Relaxed structures from a DFT study of Si on C's site near the interface of SiO2 on 4H-SiC(1-100)

They can include metastable forms and reference structures, such as a clean host or a free molecule. Learned potentials proposed many of the starting structures, and made any amorphous part.

A periodic cell (C79H4O69Si113, charge +2), relaxed in HSE06:
265
Lattice="12.3112 0 0 0 10.0772 0 -0.1149 0.7693 25.09" pbc="T T T"
Si 4.503 5.281 0.147
C 4.564 7.196 0.101
Si 7.609 5.165 0.165
C 7.744 7.077 0.173
C 1.466 7.186 0.229
H 3.011 10.037 0.167
Si 10.74 5.137 0.349
Si 1.465 5.295 0.307
C 10.735 7.028 0.371
C 6.056 4.583 1.034
Si 6.111 7.777 0.963
Si 6.072 2.702 1.11
Si 3.009 2.792 1.114
C 9.14 4.55 1.127
Si 3.032 7.767 1.099
C 6.145 9.659 1.134
Si 9.18 2.704 1.214
Si 12.284 2.652 1.162
C 12.289 4.539 1.183
C 3.022 4.684 1.181
Si 9.19 7.771 1.177
Si 12.271 7.768 1.182
C 3.024 9.635 1.19
C 12.22 9.643 1.199
C 9.181 9.657 1.175
Si 1.485 0.2 2.038
Si 4.573 0.213 1.998
Si 7.645 0.23 2.027
C 1.518 2.092 2.037
C 4.539 2.109 1.998
C 7.615 2.092 2.026
Si 10.713 0.191 2.094
C 10.729 2.086 2.079
Si 6.096 5.202 2.844
C 6.076 7.114 2.753
Si 9.169 5.188 2.914
Si 12.274 5.202 2.947
Si 3.03 5.255 2.936
C 3.027 7.143 2.9
C 12.265 7.104 2.946
C 9.191 7.101 2.973
Si 7.553 7.882 3.514
Si 4.564 7.764 3.74
Si 1.504 2.711 3.813
Si 4.557 2.716 3.785
Si 7.641 2.656 3.791
Si 10.736 2.705 3.837
C 7.63 4.525 3.754
C 1.504 4.601 3.843
C 4.578 4.613 3.798
C 10.718 4.598 3.826
Si 1.498 7.754 3.812
C 1.49 9.639 3.822
C 4.58 9.643 3.79
C 7.651 9.696 3.804
Si 10.746 7.743 3.856
C 10.73 9.621 3.859
Si 3.034 0.193 4.69
Si 6.093 0.211 4.677
Si 9.213 0.188 4.733
Si 12.279 0.191 4.729
C 3.038 2.087 4.699
C 6.097 2.081 4.683
C 9.193 2.073 4.718
C 12.276 2.087 4.719
C 4.565 7.118 5.544
Si 7.674 4.916 5.586
Si 1.507 5.223 5.614
Si 4.586 5.205 5.577
Si 10.749 5.21 5.611
C 1.516 7.117 5.597
Si 7.749 7.083 5.564
C 10.802 7.113 5.63
Si -0.02 2.715 6.493
Si 3.035 2.711 6.471
Si 6.106 2.654 6.469
Si 9.245 2.654 6.516
C 6.087 4.523 6.479
C 9.252 4.521 6.514
C -0.028 4.601 6.508
C 3.056 4.601 6.495
Si 0.013 7.749 6.53
Si 3.014 7.752 6.491
C -0.014 9.633 6.506
C 3.049 9.633 6.475
C 6.122 9.694 6.478
C 9.265 9.708 6.538
Si 5.84 7.903 6.589
Si 9.445 7.869 6.678
C 4.57 2.08 7.34
Si 10.804 0.227 7.438
C 1.507 2.085 7.366
C 7.668 2.076 7.359
C 10.791 2.095 7.425
Si 1.513 10.274 7.39
Si 4.549 10.298 7.38
Si 7.695 10.277 7.399
Si 6.137 5.197 8.229
C 6.189 7.108 8.212
Si -0.03 5.226 8.299
Si 3.064 5.219 8.287
Si 9.241 5.216 8.283
C -0.009 7.121 8.307
C 3.079 7.119 8.265
C 9.281 7.119 8.354
Si 1.502 2.701 9.143
Si 4.602 2.71 9.096
Si 7.679 2.711 9.133
C 7.673 4.605 9.095
C 4.613 9.618 9.12
C 7.699 9.636 9.15
Si 10.779 2.721 9.212
C 1.508 4.591 9.158
C 4.623 4.601 9.166
C 10.752 4.609 9.232
Si 4.606 7.746 9.168
Si 1.532 7.75 9.179
Si 7.718 7.761 9.177
C 1.522 9.635 9.163
C 10.786 9.642 9.199
Si 10.789 7.752 9.262
C 3.068 2.05 9.921
C 6.123 2.075 9.957
C 9.213 2.087 10.024
Si 3.072 10.235 10.03
Si 6.148 10.272 10.005
C 0.009 2.103 10.125
Si 0.003 10.28 10.115
Si 9.242 10.282 10.066
Si 1.502 5.236 10.934
Si 7.665 5.237 10.854
C 1.543 7.129 10.943
C 4.696 7.112 10.921
C 7.7 7.137 10.938
Si 4.669 5.215 10.989
Si 10.742 5.26 11.049
C 10.747 7.154 11.042
Si 3.056 2.702 11.625
Si 6.085 2.678 11.72
C 3.056 4.59 11.742
Si 9.229 2.689 11.805
C 9.137 4.569 11.79
Si 3.13 7.702 11.784
Si 0.003 7.769 11.849
Si 6.201 7.814 11.84
C 3.098 9.571 11.798
C 6.157 9.683 11.758
C 9.241 9.701 11.843
Si 0.01 2.758 11.948
C 6.225 4.551 11.85
C -0.02 4.653 11.943
Si 9.196 7.827 11.895
C 0.007 9.632 11.899
C 4.535 2.093 12.591
C 7.622 2.125 12.635
C 1.639 2.055 12.667
C 10.755 2.092 12.722
Si 1.593 10.228 12.711
Si 4.615 10.284 12.661
Si 7.668 10.337 12.679
Si 10.783 10.297 12.811
O 8.703 4.95 13.134
O 3.33 6.919 13.217
O -0.023 7.107 13.338
Si 7.166 4.451 13.529
Si 3.019 5.333 13.456
O 6.398 7.506 13.455
O 8.976 7.569 13.511
Si 0.111 5.51 13.642
H 10.682 2.481 13.747
O 2.149 2.532 13.939
O 7.326 2.837 13.867
Si 3.789 2.776 14.138
H 4.657 9.824 14.06
O 1.597 5.248 14.193
O 1.759 9.711 14.227
O 7.616 9.727 14.183
O 4.034 4.399 14.313
Si 7.663 8.101 14.346
O 10.833 9.822 14.368
O 11.406 5.089 14.811
O 6.631 5.122 14.851
O 4.229 2.078 15.492
O 2.809 7.738 15.739
Si 1.779 8.997 15.68
O 7.658 7.823 15.929
Si 11.197 9.41 15.904
O 0.25 8.529 15.958
O 11.032 3.097 16.448
Si 11.355 4.68 16.381
Si 6.118 5.159 16.388
O 5.083 6.403 16.468
O 9.961 8.673 16.601
O 11.518 0.621 16.795
Si 3.993 7.519 16.841
O 2.303 10.094 16.757
Si 4.223 2.827 16.933
O 5.504 3.782 16.966
O 2.971 3.832 17.099
O 0.476 4.921 17.128
O 10.153 5.452 17.11
O 4.635 9.012 17.104
O 7.455 5.264 17.229
Si 8.513 8.351 17.244
Si 11.7 2.036 17.47
O 0.937 2.418 17.718
Si 3.608 10.14 17.731
Si 1.547 3.913 17.836
O 4.207 1.555 17.936
Si 8.811 5.531 18.01
O 7.777 9.636 17.955
O 3.239 7.101 18.216
O 8.677 7.138 18.337
O 11.025 2.142 18.924
O 8.876 4.368 19.154
O 3.197 9.59 19.198
O 1.812 4.327 19.371
Si 8.003 10.21 19.488
Si 3.325 8.01 19.555
O 9.571 9.792 19.63
O 7.872 1.788 19.773
O 4.805 7.751 20.142
Si 8.545 3.245 20.304
O 11.688 8.167 20.336
Si 11.265 2.165 20.523
O 2.077 7.621 20.479
O 6.996 9.318 20.456
Si 10.668 9.381 20.732
Si 1.19 4.337 20.857
O 11.522 0.649 21.044
O 0.178 3.091 21.01
O 0.388 5.741 21.048
Si 6.098 8.071 21.043
O 9.887 2.787 21.091
Si 0.599 7.347 21.053
O 6.933 6.69 21.248
O 7.77 4.178 21.43
O 2.411 4.136 21.942
O 9.69 8.97 21.951
Si 7.786 5.64 22.147
O 9.227 6.415 22.372
O 5.473 8.362 22.506
O 0.582 7.892 22.571
Si 9.359 7.886 23.055
O 2.896 8.987 23.092
Si 2.717 4.498 23.478
Si 1.372 8.795 23.621
Si 4.435 8.944 23.561
O 4.069 5.404 23.748
O 7.296 5.463 23.705
O 0.744 10.307 23.694
O 4.934 10.504 23.725
O 7.628 0.913 23.862
O 10.479 0.872 23.897
O 1.439 5.414 23.912
O 7.991 8.252 23.908
H 10.683 5.495 24.029
O 10.607 8.133 24.08
Si 6.142 1.131 24.522
Si 11.966 1.044 24.563
Si 9.056 1.218 24.583
O 2.835 3.262 24.571
O 5.928 2.735 24.73
O -0.111 2.658 24.781
O 9.079 2.835 24.81

A periodic cell (C79H4O69Si113, charge +1, net moment 1 μB), relaxed in HSE06:
265
Lattice="12.3112 0 0 0 10.0772 0 -0.1149 0.7693 25.09" pbc="T T T"
C 4.579 7.197 0.105
Si 7.621 5.17 0.166
Si 4.516 5.283 0.152
C 7.76 7.078 0.162
C 1.485 7.187 0.23
H 3.026 10.036 0.173
Si 10.751 5.144 0.343
Si 1.476 5.296 0.312
C 10.751 7.036 0.334
C 6.067 4.582 1.032
Si 6.134 7.775 0.971
Si 6.086 2.701 1.113
Si 3.021 2.79 1.12
C 9.152 4.549 1.119
Si 3.049 7.766 1.109
Si 9.225 7.763 1.145
C 6.157 9.659 1.135
Si 9.189 2.706 1.21
Si 12.293 2.653 1.164
C 12.298 4.54 1.181
C 3.033 4.684 1.183
Si 12.279 7.763 1.173
C 3.038 9.634 1.196
C 12.231 9.642 1.198
C 9.193 9.658 1.165
Si 1.495 0.198 2.042
Si 4.589 0.209 2.007
Si 7.66 0.224 2.033
C 1.526 2.091 2.037
C 4.55 2.108 2.001
C 7.627 2.092 2.023
Si 10.72 0.19 2.092
C 10.737 2.086 2.076
Si 6.107 5.208 2.847
C 6.101 7.117 2.751
Si 9.176 5.202 2.902
Si 12.281 5.205 2.947
Si 3.041 5.255 2.942
C 3.046 7.143 2.908
C 9.224 7.109 2.9
C 12.28 7.105 2.94
Si 7.618 7.849 3.53
Si 1.511 2.71 3.816
Si 4.568 2.714 3.791
Si 7.649 2.661 3.791
Si 10.74 2.707 3.836
C 7.64 4.528 3.753
C 1.51 4.601 3.844
C 4.587 4.611 3.802
C 10.723 4.6 3.821
Si 10.746 7.737 3.835
Si 1.509 7.752 3.815
Si 4.593 7.758 3.753
C 1.498 9.639 3.824
C 4.591 9.64 3.796
C 7.664 9.692 3.795
C 10.736 9.62 3.855
Si 3.044 0.189 4.696
Si 6.112 0.196 4.687
Si 9.213 0.185 4.729
Si 12.281 0.189 4.726
C 3.045 2.085 4.702
C 6.107 2.076 4.686
C 9.2 2.074 4.717
C 12.28 2.087 4.717
Si 7.662 4.936 5.585
Si 1.507 5.225 5.616
Si 4.587 5.209 5.584
Si 10.742 5.214 5.606
C 1.515 7.118 5.601
C 4.565 7.119 5.561
Si 7.702 7.104 5.567
C 10.793 7.115 5.62
Si -0.024 2.715 6.492
Si 3.035 2.709 6.474
Si 6.103 2.655 6.473
Si 9.239 2.659 6.512
C 6.083 4.521 6.488
C 9.245 4.526 6.511
C 3.052 4.599 6.499
C 12.277 4.601 6.506
Si 0.004 7.747 6.52
Si 3.024 7.747 6.493
C -0.018 9.633 6.505
C 3.046 9.631 6.481
C 6.112 9.69 6.494
C 9.259 9.704 6.536
Si 5.885 7.87 6.618
Si 9.423 7.858 6.663
C 4.565 2.077 7.345
C 1.502 2.083 7.367
C 7.666 2.075 7.361
C 10.785 2.094 7.424
Si 1.51 10.27 7.388
Si 4.553 10.29 7.383
Si 7.685 10.273 7.396
Si 10.795 10.301 7.432
Si 6.121 5.206 8.239
Si 3.055 5.22 8.29
Si 9.228 5.219 8.278
Si 12.271 5.226 8.295
C -0.023 7.121 8.304
C 3.067 7.119 8.276
C 6.137 7.111 8.281
C 9.264 7.12 8.353
Si 1.493 2.7 9.14
Si 4.592 2.709 9.097
Si 7.67 2.711 9.13
C 7.663 4.604 9.098
C 4.598 9.615 9.133
Si 10.769 2.72 9.208
C 1.497 4.59 9.159
C 4.61 4.597 9.176
C 10.741 4.609 9.23
Si 1.521 7.747 9.175
Si 4.6 7.736 9.19
Si 7.694 7.754 9.179
C 1.51 9.633 9.165
C 7.689 9.633 9.154
C 10.775 9.641 9.198
Si 10.772 7.751 9.254
C 3.057 2.048 9.924
C 6.115 2.072 9.959
C 9.204 2.084 10.024
Si 3.062 10.232 10.03
Si 6.135 10.268 10.004
C -0.002 2.102 10.126
Si -0.008 10.277 10.111
Si 9.23 10.279 10.062
Si 1.489 5.236 10.932
Si 7.655 5.236 10.853
C 1.528 7.128 10.945
C 7.688 7.135 10.949
Si 4.653 5.217 10.995
Si 10.729 5.259 11.042
C 4.669 7.112 10.953
C 10.733 7.152 11.04
Si 3.042 2.701 11.623
Si 6.075 2.676 11.717
C 3.04 4.588 11.749
Si 9.218 2.688 11.801
C 9.126 4.567 11.789
Si 3.112 7.698 11.797
Si -0.01 7.766 11.845
Si 6.184 7.809 11.846
C 3.082 9.57 11.805
C 6.146 9.681 11.763
C 9.23 9.7 11.845
Si -0.002 2.756 11.944
C 6.214 4.549 11.854
C -0.035 4.652 11.942
Si 9.183 7.824 11.895
C -0.005 9.63 11.9
C 4.524 2.093 12.591
C 7.612 2.123 12.635
C 1.625 2.054 12.667
C 10.743 2.091 12.722
Si 1.58 10.228 12.708
Si 4.601 10.283 12.659
Si 7.657 10.335 12.677
Si 10.771 10.296 12.806
O 8.696 4.947 13.137
O 3.285 6.919 13.239
O -0.035 7.105 13.338
Si 7.159 4.447 13.524
Si 2.995 5.328 13.46
O 6.387 7.509 13.467
O 8.97 7.57 13.516
Si 0.095 5.507 13.636
H 10.67 2.48 13.746
O 2.138 2.527 13.944
O 7.319 2.835 13.87
Si 3.778 2.776 14.133
H 4.644 9.828 14.061
O 1.574 5.231 14.202
O 1.742 9.72 14.231
O 7.611 9.73 14.187
O 4.016 4.4 14.319
Si 7.657 8.104 14.345
O 10.826 9.827 14.37
O 11.39 5.094 14.813
O 6.631 5.119 14.852
O 4.218 2.081 15.491
O 2.8 7.746 15.744
Si 1.771 9.004 15.679
O 7.653 7.826 15.931
Si 11.19 9.414 15.903
O 0.244 8.534 15.966
Si 11.346 4.684 16.38
Si 6.113 5.163 16.382
O 11.025 3.1 16.45
O 5.082 6.411 16.459
O 9.959 8.673 16.603
O 11.507 0.623 16.8
Si 3.994 7.527 16.834
O 2.297 10.1 16.759
Si 4.214 2.834 16.928
O 5.495 3.789 16.965
O 2.964 3.841 17.1
O 0.465 4.924 17.134
O 10.144 5.454 17.11
O 4.634 9.022 17.094
O 7.444 5.268 17.237
Si 8.51 8.353 17.243
Si 11.696 2.039 17.47
O 0.934 2.42 17.712
Si 3.606 10.146 17.726
Si 1.54 3.917 17.837
O 4.2 1.564 17.934
Si 8.804 5.533 18.012
O 7.777 9.639 17.956
O 3.254 7.106 18.214
O 8.673 7.14 18.339
O 11.029 2.154 18.927
O 8.875 4.367 19.151
O 3.205 9.595 19.195
O 1.81 4.324 19.373
Si 8.013 10.209 19.489
Si 3.34 8.015 19.552
O 9.585 9.799 19.615
O 7.878 1.788 19.773
O 4.82 7.762 20.137
Si 8.546 3.247 20.307
O 11.704 8.174 20.331
Si 11.269 2.171 20.527
O 2.09 7.617 20.467
O 7.009 9.319 20.458
Si 10.676 9.383 20.725
Si 1.197 4.341 20.864
O 11.528 0.652 21.038
O 0.181 3.096 21.015
O 0.395 5.747 21.045
Si 6.109 8.072 21.049
O 9.889 2.791 21.092
Si 0.615 7.353 21.052
O 6.936 6.686 21.241
O 7.768 4.178 21.426
O 2.419 4.14 21.945
O 9.687 8.964 21.926
Si 7.794 5.642 22.147
O 9.239 6.41 22.346
O 5.481 8.359 22.507
O 0.615 7.9 22.563
Si 9.385 7.878 23.042
O 2.914 8.995 23.092
Si 2.727 4.502 23.486
Si 1.392 8.799 23.628
Si 4.45 8.944 23.573
O 4.078 5.408 23.748
O 7.308 5.466 23.701
O 0.756 10.309 23.692
O 4.953 10.504 23.721
O 7.64 0.915 23.859
O 10.492 0.87 23.892
O 1.448 5.418 23.913
O 8.017 8.242 23.89
H 10.695 5.483 24.028
O 10.661 8.105 24.026
Si 6.157 1.131 24.529
Si 11.976 1.043 24.566
Si 9.069 1.218 24.586
O 2.844 3.264 24.572
O 5.937 2.735 24.73
O -0.101 2.658 24.78
O 9.092 2.836 24.804

A periodic cell (C79H4O69Si113), relaxed in HSE06:
265
Lattice="12.3112 0 0 0 10.0772 0 -0.1149 0.7693 25.09" pbc="T T T"
C 4.59 7.196 0.111
Si 7.63 5.169 0.172
Si 4.526 5.282 0.16
C 7.771 7.076 0.162
C 1.497 7.187 0.23
H 3.037 10.036 0.178
Si 10.758 5.145 0.343
Si 1.484 5.297 0.317
C 10.763 7.037 0.316
C 6.075 4.58 1.034
Si 6.148 7.772 0.987
Si 6.094 2.698 1.119
Si 3.029 2.788 1.126
C 9.16 4.546 1.116
Si 3.06 7.765 1.119
Si 9.244 7.758 1.134
C 6.165 9.656 1.139
Si 9.194 2.704 1.212
Si 12.299 2.652 1.167
C -0.006 4.539 1.18
C 3.04 4.682 1.184
Si 12.286 7.761 1.172
C 3.047 9.633 1.2
C 12.239 9.64 1.198
C 9.202 9.656 1.164
Si 1.504 0.196 2.048
Si 4.598 0.205 2.019
Si 7.668 0.217 2.045
C 1.533 2.09 2.039
C 4.557 2.106 2.003
C 7.635 2.088 2.024
Si 10.726 0.188 2.096
C 10.745 2.084 2.076
C 6.119 7.116 2.761
Si 6.117 5.211 2.856
Si 9.183 5.208 2.902
Si 3.05 5.256 2.948
C 3.057 7.142 2.91
C 9.25 7.108 2.868
C 12.293 7.104 2.935
Si 12.287 5.205 2.95
Si 7.664 7.824 3.551
Si 1.517 2.71 3.822
Si 4.576 2.713 3.798
Si 7.655 2.663 3.795
Si 10.744 2.707 3.839
C 7.648 4.527 3.754
C 1.516 4.6 3.845
C 4.593 4.609 3.805
C 10.729 4.599 3.819
Si 1.518 7.749 3.821
Si 10.755 7.731 3.832
Si 4.607 7.751 3.774
C 1.504 9.638 3.826
C 4.598 9.638 3.803
C 7.673 9.686 3.797
C 10.742 9.618 3.854
Si 3.051 0.186 4.704
Si 6.12 0.186 4.704
Si 9.215 0.18 4.731
Si 12.285 0.186 4.729
C 3.049 2.084 4.705
C 6.113 2.073 4.688
C 9.206 2.072 4.716
C 12.284 2.086 4.718
Si 7.662 4.96 5.586
Si 1.508 5.23 5.62
Si 4.586 5.222 5.591
Si 10.744 5.22 5.606
C 1.515 7.121 5.605
C 4.532 7.123 5.574
Si 7.675 7.123 5.584
C 10.819 7.115 5.614
Si -0.025 2.714 6.493
Si 3.036 2.712 6.479
Si 6.101 2.66 6.476
Si 9.237 2.661 6.511
C 6.084 4.523 6.489
C 9.245 4.525 6.508
C 3.049 4.599 6.502
C 12.277 4.599 6.506
Si 0.008 7.743 6.51
Si 3.028 7.742 6.488
C -0.019 9.632 6.507
C 3.04 9.633 6.487
C 6.093 9.698 6.508
C 9.258 9.698 6.533
Si 5.926 7.837 6.599
Si 9.422 7.837 6.62
C 1.499 2.083 7.368
C 4.56 2.08 7.35
C 7.666 2.072 7.36
C 10.783 2.091 7.423
Si 1.509 10.268 7.386
Si 4.557 10.288 7.381
Si 7.674 10.264 7.385
Si 10.788 10.296 7.425
Si 6.113 5.219 8.239
Si 3.051 5.224 8.291
Si 9.221 5.222 8.27
Si 12.266 5.228 8.292
C -0.029 7.122 8.303
C 3.056 7.12 8.283
C 6.103 7.116 8.313
C 9.256 7.121 8.339
Si 1.488 2.7 9.139
Si 4.585 2.711 9.094
Si 7.665 2.711 9.122
C 7.657 4.603 9.096
C 4.587 9.617 9.14
Si 10.763 2.72 9.203
C 1.49 4.59 9.161
C 4.603 4.597 9.182
C 10.735 4.608 9.227
Si 1.515 7.746 9.171
Si 4.596 7.731 9.196
Si 7.677 7.747 9.162
Si 10.759 7.748 9.239
C 1.502 9.634 9.169
C 7.683 9.631 9.151
C 10.769 9.64 9.197
C 3.049 2.048 9.926
C 6.11 2.072 9.958
C 9.198 2.083 10.022
Si 3.057 10.231 10.028
Si 6.128 10.265 9.998
C -0.009 2.101 10.126
Si -0.016 10.275 10.105
Si 9.221 10.276 10.053
Si 7.649 5.238 10.846
Si 1.481 5.237 10.929
C 1.518 7.129 10.948
C 7.681 7.136 10.947
Si 4.644 5.222 10.994
Si 10.721 5.26 11.034
C 4.652 7.115 10.97
C 10.725 7.152 11.035
Si 3.034 2.702 11.62
Si 6.069 2.677 11.71
Si 9.21 2.688 11.793
C 3.031 4.588 11.753
C 9.119 4.567 11.786
Si 3.102 7.697 11.804
Si -0.02 7.765 11.84
Si 6.174 7.807 11.841
C 3.072 9.571 11.81
C 6.139 9.681 11.763
C 9.223 9.699 11.843
Si -0.01 2.756 11.939
C 6.208 4.549 11.854
C -0.044 4.651 11.94
Si 9.175 7.822 11.886
C -0.014 9.629 11.901
C 4.518 2.094 12.59
C 7.605 2.124 12.633
C 1.617 2.055 12.666
C 10.735 2.091 12.719
Si 1.571 10.23 12.704
Si 4.594 10.283 12.655
Si 7.649 10.335 12.671
Si 10.762 10.297 12.799
O 8.693 4.945 13.137
O 3.257 6.92 13.253
O -0.046 7.104 13.338
Si 7.154 4.446 13.515
Si 2.981 5.328 13.46
O 6.382 7.51 13.468
O 8.968 7.572 13.514
Si 0.084 5.505 13.629
H 10.662 2.481 13.743
O 2.13 2.524 13.945
O 7.316 2.836 13.871
Si 3.769 2.777 14.126
H 4.64 9.834 14.06
O 1.56 5.223 14.207
O 1.73 9.729 14.234
O 7.608 9.732 14.186
O 4.003 4.402 14.325
Si 7.654 8.106 14.338
O 10.821 9.835 14.371
O 11.382 5.095 14.813
O 6.634 5.116 14.852
O 4.207 2.084 15.49
O 2.792 7.752 15.748
Si 1.764 9.01 15.676
O 7.65 7.828 15.928
Si 11.184 9.418 15.898
O 0.238 8.539 15.971
Si 11.338 4.684 16.375
Si 6.108 5.165 16.374
O 11.02 3.099 16.451
O 5.079 6.416 16.451
O 9.957 8.672 16.603
O 11.497 0.622 16.809
Si 3.992 7.533 16.827
O 2.291 10.103 16.761
Si 4.205 2.839 16.922
O 5.486 3.795 16.963
O 2.956 3.847 17.103
O 0.453 4.924 17.142
O 10.132 5.45 17.105
O 4.632 9.029 17.088
O 7.429 5.272 17.246
Si 8.507 8.353 17.237
Si 11.692 2.041 17.471
O 0.931 2.42 17.708
Si 3.603 10.151 17.721
Si 1.533 3.918 17.839
O 4.194 1.57 17.932
Si 8.796 5.533 18.01
O 7.778 9.639 17.956
O 3.262 7.108 18.212
O 8.671 7.141 18.336
O 11.032 2.164 18.93
O 8.872 4.366 19.148
O 3.208 9.598 19.192
O 1.805 4.32 19.376
Si 8.018 10.207 19.489
Si 3.348 8.018 19.55
O 9.592 9.802 19.61
O 7.881 1.787 19.772
O 4.829 7.768 20.131
Si 8.545 3.248 20.308
O 11.714 8.179 20.329
Si 11.271 2.175 20.53
O 2.098 7.615 20.46
O 7.016 9.317 20.459
Si 10.68 9.384 20.724
Si 1.2 4.345 20.872
O 11.53 0.656 21.034
O 0.18 3.102 21.022
O 0.4 5.752 21.045
O 9.889 2.794 21.092
Si 0.624 7.358 21.055
Si 6.114 8.071 21.054
O 6.936 6.682 21.238
O 7.765 4.178 21.424
O 2.423 4.144 21.948
O 9.687 8.96 21.915
Si 7.797 5.643 22.15
O 9.244 6.408 22.329
O 5.482 8.357 22.506
O 0.634 7.908 22.559
Si 9.395 7.873 23.037
O 2.926 8.999 23.095
Si 2.734 4.505 23.494
Si 1.405 8.802 23.637
Si 4.461 8.944 23.585
O 4.085 5.411 23.749
O 7.317 5.467 23.701
O 0.763 10.309 23.691
O 4.968 10.502 23.72
O 7.649 0.913 23.861
O 10.499 0.867 23.891
O 1.454 5.422 23.912
O 8.027 8.233 23.881
H 10.701 5.477 24.029
O 10.684 8.092 24
Si 6.167 1.128 24.54
Si 11.983 1.042 24.572
Si 9.077 1.217 24.594
O 2.85 3.264 24.573
O 5.945 2.732 24.732
O -0.093 2.657 24.779
O 9.102 2.835 24.802
